Calculated properties

When nickel trialuminide (R-3m) is calculated with PBE (remark: doubtful), the mean magnitude of the group velocity on the Fermi surface is 5.920 10⁵ m/s.

When PbMg (Pmma) is calculated with PBE+D3(BJ), the mean magnitude of the group velocity on the Fermi surface is 12.20 10⁵ m/s.

When indium(III) phosphide (P4/nmm) is calculated with LDA, the mean magnitude of the group velocity on the Fermi surface is 3.888 10⁵ m/s.

When zirconium mononitride (P6_3/mmc) is calculated with PBEsol (remark: doubtful), the mean magnitude of the group velocity on the Fermi surface is 4.814 10⁵ m/s.

We ran AM05 on L10 PdAu (P4/mmm) and found that its mean magnitude of the group velocity on the Fermi surface is 5.024 10⁵ m/s.

When bcc gold is calculated with PBE, the mean magnitude of the group velocity on the Fermi surface is 14.13 10⁵ m/s.

When L12 FeNi3 (Pm-3m) is calculated with vdW-DF-cx (remark: doubtful), the mean magnitude of the group velocity on the Fermi surface is 3.245 10⁵ m/s.

We ran optB88-vdW on titanium(II) sulfide (P-6m2) and found that its mean magnitude of the group velocity on the Fermi surface is 2.186 10⁵ m/s.

We ran LDA on CsCl-type AlIr and found that its mean magnitude of the group velocity on the Fermi surface is 4.542 10⁵ m/s.

We ran PW91 on B2 FeCo (Pm-3m) (remark: doubtful) and found that its mean magnitude of the group velocity on the Fermi surface is 3.439 10⁵ m/s.

When IrPt3 (P4/mmm) is calculated with optB88-vdW (remark: doubtful), the mean magnitude of the group velocity on the Fermi surface is 3.208 10⁵ m/s.

When Al3Co (Pm-3m) is calculated with PBE (remark: doubtful), the mean magnitude of the group velocity on the Fermi surface is 5.446 10⁵ m/s.